SrZn2Al5 [Immm], (010) face, d_slab = 14.6 Å
functional: vdW-DF
mean density of states in a window of roughly ±0.2 eV centred on EF: 0.370 states/eV per atom

Sc3Ni2Ga [P4/mmm], substitutional Mn on the Ni site, site fraction 1/8
functional: PBEsol
energy of substitution: 1.19 eV

Ti5Ru4Ga [P4/mmm], neutral Ru vacancy (site 1 of 2), 40-atom host supercell, chemical potentials taken from the elemental phases
functional: PBEsol
remark: doubtful
formation energy: 2.64 eV

WMo3Se6Te2 [P-6m2]
functional: HSE06+D3(BJ)
calculated max. energy gap near EF: 0.972 eV
calculated HOMO-LUMO energy gap ΔEHL: 0.972 eV

Ta5Ti3C8 [R3m], substitutional P on the C site (site 2 of 8), dopant: P, 12.5%
functional: r2SCAN+SOC
mean density of states in a window of roughly ±0.4 eV centred on EF: 0.346 states/eV per atom

YAuSi [Pnma], neutral Si on the Au site, cell size N_atoms = 24
functional: PBEsol
avg. 1NN radial relaxation around the defect (+ outward, − inward): -0.057 Å
maximum atomic displacement in the host lattice: 0.156 Å

Mo4Cr [I4/m], neutral Mo on the Cr site, in the molybdenum-rich limit, using a cell of 25 atoms
functional: HSE06
remark: doubtful: it includes the strain energy of another functional's geometry
formation energy: 0.07 eV

Ag2HgGeS2Te2 [Fmm2]
functional: PBEsol
ΔEf: -0.12 eV/atom

ordered Cd0.5Hg0.5Te [P21/c], nanosheet, 2L
functional: LDA
IP: 5.28 eV

Ag5Al6 [C2/m], (100) face, d_slab = 9.3 Å
functional: HISS
mean density of states in a window of roughly ±0.2 eV centred on EF: 0.234 states/eV per atom

Sc2Fe3Ir [R-3m], neutral Fe on the Sc site, 24-atom host supercell, chemical potentials taken from the elemental phases
functional: r2SCAN
formation energy: 1.53 eV

Au3Ag4In2 [C2/m]
functional: r2SCAN+SOC
mean density of states in a window of roughly ±0.2 eV centred on EF: 0.295 states/eV per atom